LDA gives Ir3CuN (Pm-3m) a volume per atom of 12.5 Å^3/atom.
PBEsol gives GaBN2 (P3m1) (biaxially strained by -1% in the (0001) plane) an electron effective mass of 0.39 m₀.
PBEsol predicts that Zr3CuP (Cmcm) has a volume per atom of 19.0 Å^3/atom.
PBEsol predicts that Pt6Mn5Al (C2/m) (remark: not the ground state) has a volume per atom of 14.4 Å^3/atom.
rev-vdW-DF2 gives Br3F (Cmc21) (at 4 GPa) a calculated direct band gap of 1.379 eV.
PBEsol gives Pb3HgTe4 (P-1) (ordered C2/m structure) a volume per atom of 31.8 Å^3/atom.
rSCAN predicts that Al3PO7 (R3m) has an electron effective mass of 0.44 m₀.
HSE06 gives Fr2PdF6 (Fm-3m) a density ρ of 5.496 g/cm^3, an avg. NN distance rNN of 2.222 Å, a length of lattice vector a of 9.304 Å and an average Pd-site bond length (6 nearest neighbors) of 1.910 Å.